Simulation summary

## missing silicon atom with 3 added H near the interface of amorphous SiO₂ on amorphous InGaZnO₄, 1.8 Å into the amorphous SiO2 from interface 1
HSE06 results
remark: one site in one model; this method missed its lab check
isotropic O-17 hyperfine coupling of the atom with the most spin (charge state 0): -40.1 MHz

## the reaction CH2C(C)OH* → CHC(C)OH* + H* on Ir(100)
rev-vdW-DF2 results
remark: not checked against measurements
reaction energy (each species adsorbed separately): -0.28 eV

## otherwise H-covered Si(001)-2×1, with its top three layers of Ge, reaction B2H6(g) → BH3* + BH3(g) (dissociative adsorption) at the two atoms of one dimer (bare Ge and bare Ge), 2.36 nm² cell
HSE06-D3(BJ)//r2SCAN+rVV10 results
remark: not checked against measurements
adsorption energy before reaction (negative if bound): -0.41 eV
reaction energy (from the separated reactants to the separated products): 1.04 eV
reaction energy (from the separated reactants to the separated products, at the best site found): 0.68 eV

## monoclinic HfO₂(1̄11) hydroxylated to 2.3 bridged and 2.3 terminal OH groups/nm², surface O atom (bonded to H and Hf, and to In of the adsorbate; 0.1 Å above the adsorbate-free surface's top heavy atom) beside intact adsorbed InCl3, coverage 0.76 per nm²
HSE06 ΔSCF on r2SCAN+rVV10 geometries results
remark: its lab check passed, but had no case like this
core-level O 1s binding energy (from the vacuum level of the adsorbate-free surface, calibrated to one measured line): 536.69 eV
core-level O 1s binding-energy shift (relative to the substrate's own line): 1.49 eV

## O-site C with added H close to the a-HfO₂/a-In₃GaZn₂O₈ interface, 2.5 Å into the amorphous In3GaZn2O8 from interface 1
r2SCAN results
remark: one site in one model; not checked against measurements
binding energy (positive if bound) relative to a free H atom (charge -1 before and after): 4.03 eV

## outward diffusion of N at the ferromagnetic Co(0001) surface, the most weakly bound atom of an adsorbed layer of 4.2 N atoms/nm² (2 per cell), with the others left on the surface, from its most stable site 2.15 to 4.3 Å deep to that up to 2.15 Å deep
BEEF-vdW on rescaled rev-vdW-DF2 geometries results
remark: not checked against measurements
overall barrier (without zero-point energy): 1.36 eV

## aqueous cleavage of the Ge-O bond of Ge(GeH3)3-OGeH3 (a cluster model of germanium's native oxide) by acid hydrolysis with H3O⁺, 3 further explicit waters, etchant at 1 mol/L, associative path
r2SCAN-D4/SMD//B3LYP-D4 results
remark: this method missed its lab check; the change with temperature is unreliable; rough, as its top isn't a saddle
log10 of the Eyring rate per bond in s⁻¹ (80 °C, 1 mol/L of etchant): 5.0
log10 of the Eyring rate per bond in s⁻¹ (160 °C, 1 mol/L of etchant): 4.8

## an O vacancy near the interface of monoclinic HfO2(001) on amorphous SiO2, 2.0 Å into the amorphous SiO2 from interface 1
TASK results
remark: one site in one model; shallow levels aren't counted; a nearby site is lower; a lower state of another sort isn't counted
stable charge with the Fermi level at the VBM of monoclinic HfO2: 2 e
stable charge with the Fermi level at the CBM of monoclinic HfO2: 0.00 e